Calculated properties

| formula | space group | method | 3d-projected electron count per Zn site in the occupied bands | mean energy of the filled zinc 3d states measured from the Fermi level [eV] |
|---|---|---|---|---|
| HfMnRh4Zn2 | P4/mmm | r2SCAN | 10 | -6.90 |